Relaxed structures from a DFT study of interstitial C at the Σ5 (310)[001] symmetric tilt grain boundary in bcc Mo; one C atom per 0.31 nm² of boundary, pulled along its normal at 0 K with the lateral lattice held, 52-site bicrystal 5.2 Å across at its narrowest with boundaries 13 Å apart

They can include metastable forms, forms that only their symmetry keeps from distorting, and reference structures, such as a clean host or a free molecule. Many lattices were held, and may come from another functional. Learned potentials proposed many of the starting structures, and made any amorphous part.

A periodic cell (52 Mo atoms), relaxed in PBEsol with the lattice held, which leaves a tensile stress of 20.4 GPa along z:
52
Lattice="6.2637 0 0 -1.5659 4.9519 0 0 0 27.807" pbc="T T T"
Mo 1.563 4.444 -0.002
Mo 1.153 1.524 1.267
Mo 4.285 1.524 1.267
Mo -0.335 3.527 2.282
Mo 2.797 3.527 2.282
Mo 2.8 0.528 3.305
Mo 5.932 0.528 3.305
Mo 1.233 2.506 4.357
Mo 4.365 2.506 4.357
Mo -0.332 4.473 5.388
Mo 2.8 4.473 5.388
Mo -0.333 1.488 6.424
Mo 2.798 1.488 6.423
Mo 1.232 3.465 7.477
Mo 4.364 3.465 7.477
Mo 1.235 0.481 8.513
Mo 4.367 0.481 8.513
Mo -0.332 2.447 9.545
Mo 2.8 2.447 9.545
Mo 1.233 4.425 10.595
Mo 4.364 4.425 10.595
Mo 1.226 1.427 11.619
Mo 4.358 1.427 11.619
Mo -0.409 3.426 12.633
Mo 2.723 3.426 12.633
Mo -0.01 0.506 13.899
Mo 3.122 0.506 13.9
Mo 0.402 3.426 15.17
Mo 3.534 3.426 15.17
Mo 1.89 1.423 16.186
Mo 5.022 1.423 16.186
Mo -1.246 4.422 17.209
Mo 1.886 4.422 17.209
Mo 0.321 2.443 18.261
Mo 3.453 2.443 18.261
Mo 1.886 0.477 19.292
Mo 5.018 0.476 19.292
Mo 1.887 3.461 20.328
Mo 5.02 3.461 20.328
Mo 0.322 1.485 21.381
Mo 3.454 1.485 21.381
Mo 0.319 4.468 22.417
Mo 3.451 4.468 22.417
Mo 1.886 2.503 23.449
Mo 5.018 2.503 23.449
Mo 0.321 0.524 24.499
Mo 3.453 0.524 24.499
Mo 0.327 3.523 25.523
Mo 3.459 3.523 25.523
Mo 1.963 1.524 26.537
Mo 5.095 1.523 26.537
Mo 4.695 4.444 27.802

A periodic cell (52 Mo atoms), relaxed in PBEsol with the lattice held, which leaves a tensile stress of 27.3 GPa along z:
52
Lattice="6.2637 0 0 -1.5659 4.9519 0 0 0 28.594" pbc="T T T"
Mo 1.562 4.482 -0.002
Mo 1.145 1.543 1.303
Mo 4.278 1.544 1.303
Mo -0.346 3.551 2.369
Mo 2.786 3.552 2.368
Mo 2.8 0.544 3.413
Mo 5.933 0.545 3.413
Mo 1.231 2.514 4.491
Mo 4.362 2.515 4.491
Mo -0.334 4.476 5.548
Mo 2.798 4.476 5.548
Mo -0.335 1.486 6.606
Mo 2.797 1.486 6.606
Mo 1.232 3.457 7.68
Mo 4.364 3.457 7.68
Mo 1.233 0.468 8.738
Mo 4.365 0.468 8.738
Mo -0.333 2.429 9.795
Mo 2.798 2.429 9.796
Mo 1.233 4.399 10.872
Mo 4.365 4.399 10.872
Mo 1.216 1.393 11.917
Mo 4.348 1.392 11.917
Mo -0.415 3.396 12.98
Mo 2.716 3.397 12.98
Mo -0.007 0.461 14.298
Mo 3.126 0.461 14.286
Mo 0.408 3.399 15.601
Mo 3.54 3.398 15.601
Mo 1.901 1.392 16.666
Mo 5.034 1.391 16.665
Mo -1.246 4.399 17.71
Mo 1.886 4.398 17.711
Mo 0.324 2.428 18.788
Mo 3.456 2.428 18.789
Mo 1.889 0.467 19.845
Mo 5.021 0.466 19.845
Mo 1.889 3.456 20.904
Mo 5.021 3.456 20.904
Mo 0.323 1.485 21.977
Mo 3.455 1.485 21.978
Mo 0.322 4.474 23.036
Mo 3.453 4.474 23.036
Mo 1.888 2.514 24.093
Mo 5.02 2.514 24.093
Mo 0.322 0.543 25.169
Mo 3.453 0.544 25.169
Mo 0.339 3.55 26.214
Mo 3.47 3.551 26.215
Mo 1.972 1.546 27.278
Mo 5.103 1.546 27.278
Mo 4.692 4.481 28.585

A periodic cell (52 Mo atoms), relaxed in PBEsol with the lattice held, which leaves a tensile stress of 30.1 GPa along z:
52
Lattice="6.2637 0 0 -1.5659 4.9519 0 0 0 28.9875" pbc="T T T"
Mo 1.556 4.506 0
Mo 1.136 1.554 1.324
Mo 4.269 1.555 1.324
Mo -0.358 3.566 2.415
Mo 2.774 3.566 2.414
Mo 2.795 0.555 3.471
Mo 5.927 0.555 3.471
Mo 1.226 2.521 4.561
Mo 4.357 2.522 4.561
Mo -0.34 4.481 5.63
Mo 2.792 4.481 5.63
Mo -0.34 1.488 6.7
Mo 2.791 1.489 6.7
Mo 1.227 3.456 7.782
Mo 4.359 3.457 7.782
Mo 1.228 0.465 8.851
Mo 4.36 0.465 8.851
Mo -0.338 2.424 9.921
Mo 2.794 2.424 9.922
Mo 1.228 4.391 11.008
Mo 4.361 4.39 11.009
Mo 1.207 1.38 12.066
Mo 4.339 1.379 12.067
Mo -0.423 3.387 13.153
Mo 2.707 3.388 13.155
Mo -0.009 0.439 14.492
Mo 3.122 0.439 14.479
Mo 0.409 3.39 15.82
Mo 3.541 3.39 15.818
Mo 1.902 1.38 16.909
Mo 5.034 1.379 16.908
Mo -1.25 4.391 17.965
Mo 1.881 4.391 17.966
Mo 0.319 2.424 19.054
Mo 3.451 2.424 19.054
Mo 1.885 0.465 20.124
Mo 5.016 0.464 20.123
Mo 1.885 3.457 21.194
Mo 5.016 3.456 21.193
Mo 0.317 1.489 22.275
Mo 3.449 1.488 22.275
Mo 0.316 4.48 23.345
Mo 3.448 4.48 23.345
Mo 1.882 2.52 24.415
Mo 5.014 2.521 24.416
Mo 0.316 0.554 25.501
Mo 3.448 0.554 25.501
Mo 0.337 3.564 26.56
Mo 3.469 3.564 26.56
Mo 1.967 1.559 27.645
Mo 5.1 1.557 27.646
Mo 4.688 4.506 28.982

A periodic cell (52 Mo atoms), relaxed in PBEsol with the lattice held, which leaves a tensile stress of 31.4 GPa along z:
52
Lattice="6.2637 0 0 -1.5659 4.9519 0 0 0 29.1842" pbc="T T T"
Mo 1.556 4.516 0.004
Mo 1.131 1.555 1.333
Mo 4.265 1.558 1.334
Mo -0.361 3.57 2.44
Mo 2.771 3.57 2.436
Mo 2.795 0.556 3.499
Mo 5.927 0.556 3.5
Mo 1.225 2.521 4.594
Mo 4.357 2.521 4.593
Mo -0.341 4.479 5.67
Mo 2.791 4.479 5.669
Mo -0.341 1.485 6.745
Mo 2.791 1.485 6.745
Mo 1.227 3.452 7.831
Mo 4.359 3.452 7.831
Mo 1.227 0.459 8.905
Mo 4.359 0.459 8.905
Mo -0.338 2.417 9.982
Mo 2.794 2.418 9.982
Mo 1.228 4.383 11.074
Mo 4.36 4.382 11.074
Mo 1.204 1.37 12.137
Mo 4.336 1.37 12.138
Mo -0.427 3.38 13.239
Mo 2.704 3.38 13.239
Mo -0.012 0.423 14.583
Mo 3.121 0.423 14.576
Mo 0.41 3.383 15.926
Mo 3.542 3.382 15.927
Mo 1.903 1.37 17.03
Mo 5.034 1.37 17.029
Mo -1.252 4.384 18.091
Mo 1.879 4.384 18.091
Mo 0.317 2.419 19.185
Mo 3.449 2.419 19.185
Mo 1.883 0.461 20.262
Mo 5.015 0.461 20.262
Mo 1.883 3.455 21.336
Mo 5.015 3.455 21.337
Mo 0.316 1.488 22.422
Mo 3.447 1.488 22.422
Mo 0.315 4.48 23.497
Mo 3.447 4.481 23.496
Mo 1.88 2.523 24.574
Mo 5.012 2.522 24.575
Mo 0.314 0.557 25.665
Mo 3.446 0.557 25.665
Mo 0.339 3.57 26.729
Mo 3.469 3.571 26.729
Mo 1.97 1.563 27.829
Mo 5.103 1.559 27.83
Mo 4.685 4.517 29.17

A periodic cell (52 Mo atoms), relaxed in RPBE with the lattice held, which leaves a compressive stress of 0.5 GPa along z:
52
Lattice="6.3545 0 0 -1.5886 5.0237 0 0 0 26.6131" pbc="T T T"
Mo 1.593 4.457 0.002
Mo 4.77 4.458 0.002
Mo 1.176 1.503 1.209
Mo 4.354 1.504 1.209
Mo -0.311 3.525 2.143
Mo 2.867 3.525 2.143
Mo 2.845 0.491 3.144
Mo 6.023 0.49 3.144
Mo 1.268 2.516 4.156
Mo 4.445 2.516 4.156
Mo -0.323 4.518 5.148
Mo 2.854 4.518 5.148
Mo -0.325 1.502 6.148
Mo 2.852 1.501 6.148
Mo 1.261 3.518 7.164
Mo 4.438 3.519 7.164
Mo 1.263 0.503 8.164
Mo 4.44 0.503 8.165
Mo -0.324 2.504 9.157
Mo 2.854 2.504 9.157
Mo 1.252 4.529 10.167
Mo 4.429 4.529 10.167
Mo 1.272 1.496 11.172
Mo 4.449 1.496 11.172
Mo -0.413 3.517 12.101
Mo 2.764 3.517 12.101
Mo -0.009 0.559 13.308
Mo 3.169 0.559 13.308
Mo 0.408 3.512 14.516
Mo 3.585 3.513 14.516
Mo 1.895 1.491 15.45
Mo 5.072 1.491 15.45
Mo -1.262 4.526 16.45
Mo 1.916 4.526 16.45
Mo 0.317 2.501 17.462
Mo 3.494 2.501 17.462
Mo 1.907 0.499 18.455
Mo 5.085 0.498 18.455
Mo 1.909 3.515 19.454
Mo 5.087 3.515 19.454
Mo 0.323 1.498 20.47
Mo 3.5 1.498 20.47
Mo 0.321 4.513 21.471
Mo 3.498 4.514 21.471
Mo 1.907 2.513 22.464
Mo 5.084 2.513 22.464
Mo 0.332 0.488 23.474
Mo 3.509 0.488 23.474
Mo 0.312 3.52 24.479
Mo 3.489 3.52 24.478
Mo 1.997 1.499 25.408
Mo 5.175 1.5 25.408

A periodic cell (52 Mo atoms), relaxed in RPBE with the lattice held, which leaves a tensile stress of 9.8 GPa along z:
52
Lattice="6.3545 0 0 -1.5886 5.0237 0 0 0 27.4115" pbc="T T T"
Mo 1.592 4.486 0
Mo 4.77 4.486 0
Mo 4.35 1.523 1.25
Mo 1.172 1.523 1.25
Mo -0.326 3.551 2.234
Mo 2.851 3.551 2.234
Mo 2.842 0.514 3.25
Mo 6.019 0.514 3.25
Mo 1.258 2.531 4.291
Mo 4.436 2.531 4.291
Mo -0.332 4.53 5.31
Mo 2.845 4.531 5.31
Mo -0.333 1.509 6.334
Mo 2.844 1.509 6.334
Mo 1.253 3.52 7.378
Mo 4.431 3.52 7.378
Mo 1.256 0.499 8.404
Mo 4.433 0.499 8.403
Mo -0.332 2.496 9.423
Mo 2.845 2.497 9.423
Mo 1.249 4.513 10.462
Mo 4.426 4.513 10.462
Mo 1.255 1.476 11.481
Mo 4.433 1.477 11.482
Mo -0.415 3.501 12.461
Mo 2.762 3.501 12.461
Mo -0.012 0.533 13.706
Mo 3.166 0.533 13.706
Mo 0.409 3.496 14.956
Mo 3.586 3.496 14.955
Mo 1.907 1.469 15.939
Mo 5.084 1.469 15.939
Mo -1.261 4.505 16.955
Mo 1.916 4.505 16.955
Mo 0.322 2.489 17.997
Mo 3.499 2.489 17.996
Mo 1.912 0.49 19.015
Mo 5.089 0.489 19.016
Mo 1.913 3.511 20.04
Mo 5.09 3.511 20.04
Mo 0.327 1.5 21.084
Mo 3.504 1.501 21.084
Mo 0.324 4.522 22.109
Mo 3.502 4.522 22.109
Mo 1.912 2.523 23.129
Mo 5.09 2.524 23.129
Mo 0.332 0.508 24.168
Mo 3.509 0.508 24.168
Mo 0.325 3.543 25.187
Mo 3.503 3.543 25.187
Mo 1.996 1.519 26.167
Mo 5.173 1.519 26.167

A periodic cell (52 Mo atoms), relaxed in RPBE with the lattice held, which leaves a tensile stress of 17.9 GPa along z:
52
Lattice="6.3545 0 0 -1.5886 5.0237 0 0 0 28.2099" pbc="T T T"
Mo 1.592 4.521 0.001
Mo 1.166 1.541 1.289
Mo 4.344 1.542 1.289
Mo -0.337 3.574 2.323
Mo 2.839 3.575 2.322
Mo 2.841 0.532 3.355
Mo 6.018 0.532 3.355
Mo 1.252 2.541 4.425
Mo 4.43 2.541 4.425
Mo -0.337 4.537 5.471
Mo 2.84 4.536 5.47
Mo -0.338 1.509 6.518
Mo 2.84 1.509 6.518
Mo 1.25 3.514 7.588
Mo 4.427 3.514 7.588
Mo 1.252 0.487 8.637
Mo 4.429 0.487 8.636
Mo -0.337 2.481 9.683
Mo 2.841 2.481 9.683
Mo 1.249 4.49 10.75
Mo 4.426 4.49 10.75
Mo 1.245 1.447 11.785
Mo 4.422 1.447 11.784
Mo -0.419 3.477 12.817
Mo 2.758 3.477 12.817
Mo -0.005 0.497 14.101
Mo 3.173 0.497 14.106
Mo 0.421 3.476 15.393
Mo 3.599 3.476 15.393
Mo 1.926 1.442 16.427
Mo 5.103 1.443 16.428
Mo -1.252 4.485 17.461
Mo 1.925 4.485 17.46
Mo 0.336 2.477 18.53
Mo 3.513 2.477 18.53
Mo 1.925 0.481 19.576
Mo 5.102 0.481 19.575
Mo 1.926 3.509 20.624
Mo 5.103 3.509 20.624
Mo 0.339 1.504 21.693
Mo 3.516 1.504 21.693
Mo 0.336 4.531 22.741
Mo 3.513 4.531 22.741
Mo 1.925 2.536 23.787
Mo 5.102 2.536 23.788
Mo 0.339 0.528 24.855
Mo 3.516 0.528 24.855
Mo 0.343 3.57 25.89
Mo 3.52 3.57 25.89
Mo 2.007 1.541 26.921
Mo 5.185 1.54 26.921
Mo 4.769 4.521 28.206

A periodic cell (52 Mo atoms), relaxed in RPBE with the lattice held, which leaves a tensile stress of 24.1 GPa along z:
52
Lattice="6.3545 0 0 -1.5886 5.0237 0 0 0 29.0083" pbc="T T T"
Mo 1.593 4.567 0.005
Mo 1.154 1.565 1.331
Mo 4.332 1.566 1.33
Mo -0.35 3.606 2.419
Mo 2.828 3.608 2.416
Mo 2.84 0.555 3.47
Mo 6.018 0.555 3.47
Mo 1.25 2.556 4.566
Mo 4.427 2.556 4.566
Mo -0.341 4.547 5.638
Mo 2.837 4.547 5.638
Mo -0.34 1.514 6.709
Mo 2.837 1.514 6.709
Mo 1.249 3.514 7.798
Mo 4.426 3.514 7.798
Mo 1.25 0.481 8.869
Mo 4.427 0.482 8.868
Mo -0.338 2.472 9.942
Mo 2.839 2.472 9.942
Mo 1.249 4.473 11.034
Mo 4.427 4.472 11.034
Mo 1.234 1.422 12.089
Mo 4.412 1.422 12.088
Mo -0.428 3.456 13.17
Mo 2.75 3.456 13.17
Mo -0.006 0.455 14.509
Mo 3.172 0.455 14.509
Mo 0.433 3.457 15.832
Mo 3.61 3.457 15.833
Mo 1.937 1.414 16.922
Mo 5.115 1.414 16.922
Mo -1.254 4.466 17.974
Mo 1.924 4.466 17.974
Mo 0.337 2.465 19.071
Mo 3.515 2.466 19.071
Mo 1.927 0.475 20.143
Mo 5.105 0.475 20.142
Mo 1.927 3.508 21.213
Mo 5.104 3.508 21.213
Mo 0.338 1.508 22.303
Mo 3.515 1.508 22.303
Mo 0.337 4.54 23.373
Mo 3.514 4.54 23.373
Mo 5.102 2.55 24.446
Mo 1.925 2.55 24.446
Mo 0.337 0.549 25.54
Mo 3.514 0.549 25.539
Mo 0.353 3.6 26.593
Mo 3.529 3.601 26.594
Mo 2.014 1.565 27.675
Mo 5.192 1.563 27.676
Mo 4.768 4.566 29.001

A periodic cell (52 Mo atoms), relaxed in RPBE with the lattice held, which leaves a tensile stress of 26.5 GPa along z:
52
Lattice="6.3545 0 0 -1.5886 5.0237 0 0 0 29.4074" pbc="T T T"
Mo 1.589 4.594 0.014
Mo 1.147 1.576 1.354
Mo 4.326 1.578 1.35
Mo -0.353 3.622 2.471
Mo 2.824 3.624 2.466
Mo 2.843 0.566 3.53
Mo 6.021 0.565 3.531
Mo 1.253 2.563 4.637
Mo 4.43 2.563 4.637
Mo -0.337 4.552 5.723
Mo 2.84 4.551 5.722
Mo -0.336 1.516 6.804
Mo 2.841 1.516 6.804
Mo 1.253 3.513 7.901
Mo 4.43 3.513 7.901
Mo 1.254 0.478 8.982
Mo 4.43 0.479 8.981
Mo -0.334 2.467 10.069
Mo 2.843 2.466 10.068
Mo 1.254 4.463 11.172
Mo 4.431 4.464 11.172
Mo 1.233 1.407 12.237
Mo 4.41 1.408 12.235
Mo -0.435 3.449 13.347
Mo 2.743 3.447 13.345
Mo -0.004 0.432 14.7
Mo 3.173 0.431 14.719
Mo 0.438 3.449 16.053
Mo 3.615 3.45 16.056
Mo 1.939 1.401 17.171
Mo 5.116 1.404 17.173
Mo -1.258 4.461 18.234
Mo 1.92 4.46 18.232
Mo 0.334 2.463 19.341
Mo 3.511 2.463 19.34
Mo 1.924 0.475 20.426
Mo 5.101 0.475 20.427
Mo 1.923 3.51 21.507
Mo 5.1 3.51 21.507
Mo 0.334 1.513 22.605
Mo 3.511 1.513 22.604
Mo 0.333 4.547 23.684
Mo 3.51 4.548 23.685
Mo 1.921 2.559 24.771
Mo 5.098 2.559 24.772
Mo 0.333 0.562 25.876
Mo 3.51 0.563 25.875
Mo 0.354 3.618 26.938
Mo 3.53 3.62 26.941
Mo 2.02 1.579 28.051
Mo 5.2 1.575 28.053
Mo 4.765 4.593 29.393
